{"formula": "(H3O)LiSeO4", "sg": "#9", "xc": "r2SCAN", "density ρ [g/cm³]": 2.42, "energy relative to competing phases [meV/atom]": 20, "E_coh per atom [eV/atom]": 3.65}
{"formula": "half-Heusler ZrIrAs", "xc": "r2SCAN", "density ρ [g/cm³]": 10.37, "energy relative to competing phases [meV/atom]": -44, "E_coh per atom [eV/atom]": 6.29}
{"formula": "Cd2SnSiAs4", "sg": "I-4", "xc": "r²SCAN+rVV10", "density ρ [g/cm³]": 5.41, "energy relative to competing phases [meV/atom]": 2, "E_coh per atom [eV/atom]": 3.08}
{"formula": "NaMgBO3", "sg": "#198", "xc": "r2SCAN", "density ρ [g/cm³]": 2.61, "energy relative to competing phases [meV/atom]": 9, "E_coh per atom [eV/atom]": 5.53}
{"formula": "Cs2Ag3I7", "sg": "#6", "xc": "r²SCAN+rVV10", "density ρ [g/cm³]": 5.11, "energy relative to competing phases [meV/atom]": 41, "E_coh per atom [eV/atom]": 2.49}
{"formula": "Pd3Sn2S2", "sg": "#166", "xc": "r2SCAN", "density ρ [g/cm³]": 7.57, "energy relative to competing phases [meV/atom]": 91, "E_coh per atom [eV/atom]": 3.97, "electronic density of states at the Fermi level N(EF) [per eV per atom]": 0.38}
{"formula": "MgV3N4", "sg": "#166", "xc": "r2SCAN", "density ρ [g/cm³]": 5.34, "energy relative to competing phases [meV/atom]": 74, "E_coh per atom [eV/atom]": 5.57, "electronic density of states at the Fermi level N(EF) [per eV per atom]": 0.57}
{"formula": "BaCoP", "sg": "P213", "xc": "r2SCAN", "density ρ [g/cm³]": 6.09, "E_coh per atom [eV/atom]": 4.07, "electronic density of states at the Fermi level N(EF) [per eV per atom]": 0.42}
{"formula": "antiperovskite Mn3AgN", "xc": "r2SCAN", "density ρ [g/cm³]": 7.31, "E_coh per atom [eV/atom]": 3.79, "electronic density of states at the Fermi level N(EF) [per eV per atom]": 0.249}
{"formula": "antifluorite Rb2S", "xc": "r2SCAN", "density ρ [g/cm³]": 2.87, "energy relative to competing phases [meV/atom]": -410, "E_coh per atom [eV/atom]": 2.70, "experiment": "density = 2.91 g/cm³ (293 K), cohesive energy = 2.75 eV per atom (heats of formation)"}
{"formula": "Y5Ru2Ge", "sg": "#140", "xc": "PBEsol", "density ρ [g/cm³]": 6.44, "electronic density of states at the Fermi level N(EF) [per eV per atom]": 0.95}
{"formula": "NaAlSiS4", "sg": "#23", "xc": "r2SCAN", "density ρ [g/cm³]": 2.09}